- NaLiNpBr6 (P-31c, trigonal): r2SCAN+U sizes of spin moments (with spin-orbit coupling, Np) 2.84 μB, net spin moment (with spin-orbit coupling) 2.88 μB per formula unit
- Fr2PuBr6 (Fm-3m, cubic): r2SCAN+rVV10 sizes of spin moments (with spin-orbit coupling, Pu) 3.81 μB
- ScCoIrIn (F-43m): r²SCAN sizes of spin moments (with spin-orbit coupling, Co) 1.44 μB
- Mn2Te2S (R-3m, rhombohedral): r2SCAN+rVV10 sizes of spin moments (with spin-orbit coupling, Mn) 4.02 μB, sizes of spin moments (with spin-orbit coupling, Te) 0.18 μB, net spin moment (with spin-orbit coupling) 8.04 μB per formula unit
- UCoGa (P-62m, hexagonal): r²SCAN sizes of spin moments (with spin-orbit coupling, U) 1.63 μB, net spin moment (with spin-orbit coupling) 1.48 μB per formula unit
- Cs2AgNpI6 (P-3m1): r2SCAN+rVV10 sizes of spin moments (with spin-orbit coupling, Np) 3.69 μB, net spin moment (with spin-orbit coupling) 3.88 μB per formula unit
- WNiRhPt3 (Cmcm): r²SCAN sizes of spin moments (with spin-orbit coupling, Ni) 0.85 μB, sizes of spin moments (with spin-orbit coupling, Rh) 0.19 μB
- CsZn2NpCl8 (R-3, rhombohedral): r2SCAN+rVV10 sizes of spin moments (with spin-orbit coupling, Np) 3.56 μB, net spin moment (with spin-orbit coupling) 3.88 μB per formula unit
- Cs2LiNpBr6 (Fm-3m, cubic): r2SCAN+U sizes of spin moments (with spin-orbit coupling, Np) 3.64 μB, net spin moment (with spin-orbit coupling) 3.88 μB per formula unit
- Ga3Sn(BO3)4 (R32): r²SCAN sizes of spin moments (with spin-orbit coupling, Sn) 0.20 μB
- CrPaO5 (C2, monoclinic): r²SCAN sizes of spin moments (with spin-orbit coupling, Cr) 0.89 μB
- NiIrPt6 (I4/mmm, tetragonal): r²SCAN sizes of spin moments (with spin-orbit coupling, Ni) 1.07 μB, sizes of spin moments (with spin-orbit coupling, Ir) 0.39 μB, sizes of spin moments (with spin-orbit coupling, Pt) 0.15 μB, net spin moment (with spin-orbit coupling) 2.25 μB per formula unit